LAK predicts that V_Li× (site 2 of 4) in Mn₃Nb₃Li₄Te₂O₁₆ (Cm, #8) (cell size N_atoms = 28) (remark: not the ground state) has a total magnetization of the cell of 15 Bohr magnetons and a largest local magnetic moment (spin contribution) of 4.493 Bohr magnetons.
DFT-PBEsol gives a neutral N vacancy (site 2 of 6) in ScGa2Al3N6 (Cm) (36-atom cell) (remark: doubtful) a total magnetization of the cell of 0.333 Bohr magnetons and a largest local magnetic moment (spin contribution) of 0.017 Bohr magnetons.
r2SCAN+D3(BJ)-ATM predicts that Si_N (site 2 of 7) in AlGaIn₅N₇ (Cm, #8) (1 out of 21) (remark: doubtful) has a total magnetization of the cell of 1 Bohr magnetons and a largest local magnetic moment (spin contribution) of 0.216 Bohr magnetons.
DFT (LDA) gives As_S in Ga₂In₂SSe₃ (P3m1, #156) (1 out of 4) (remark: doubtful: the moment doesn't fit the electron count, so bands are partly filled on this k-mesh) a total magnetization of the cell of 0.543 Bohr magnetons and a largest local magnetic moment (spin contribution) of 0.097 Bohr magnetons.
DFT (LDA) predicts that Alᵢ× in GaAl₂P₃ (P3m1, #156) (cell size N_atoms = 24) (remark: doubtful) has a total magnetization of the cell of 0.000 Bohr magnetons and a largest local magnetic moment (spin contribution) of 0.000 Bohr magnetons.
DFT-PBEsol predicts that a neutral Rb interstitial in RbLuOS (R3m) (28-atom cell) has a total magnetization of the cell of 0.926 Bohr magnetons and a largest local magnetic moment (spin contribution) of 0.047 Bohr magnetons.
DFT-r2SCAN predicts that V_Ge× (site 2 of 5) in SiGe₅N₈ (Pm, #6) (cell size N_atoms = 28) has a total magnetization of the cell of 4 Bohr magnetons and a largest local magnetic moment (spin contribution) of 0.784 Bohr magnetons.
LAK gives Vac_V× in V₄SrCs₂O₁₂ (P4/mmm, #123) (cell size N_atoms = 38) a total magnetization of the cell of 3 Bohr magnetons and a largest local magnetic moment (spin contribution) of 0.827 Bohr magnetons.